First-principles data

- 4H-SiC (space group P63mc, #186), vacancy-O pair (Vac_Si–O_i), 4H polytype, charge +1, spin 1/2, on the hexagonal site of Si, about Cs symmetry, nucleus: Si with 4 C at 1.87 to 1.90 Å, 4.57 Å from the atom with the most spin, mean of 2 alike: PBEsol on HSE06 geometries (remark: a lower, rearranged state exists) Voronoi spin population of the atom 0.008 electrons
- Si, B-C pair (B_Si–C_i), charge 0, spin 1/2, about C2v symmetry, nucleus: Si with 1 B at 2.04 Å and 3 Si at 2.34 to 2.39 Å, 2.97 Å from the atom with the most spin, mean of 2 alike: HSE06 Voronoi spin population of the atom 0.060 electrons, spin-up minus spin-down s occupation in the atom's PAW sphere 0.014 electrons, atomic p spin population ρ_p (PAW sphere) 0.025 electrons
- monoclinic HfO2 (space group P21/c, #14), interstitial Mo (Mo_i), charge -3, spin 1/2, about C1 symmetry, nucleus: Hf with 7 O at 2.06 to 2.34 Å and 1 Mo at 2.73 Å, 2.73 Å from the atom with the most spin: DD-PBE0 on HSE06 geometries (remark: this charge is never the stable one) Voronoi spin population of the atom 0.052 electrons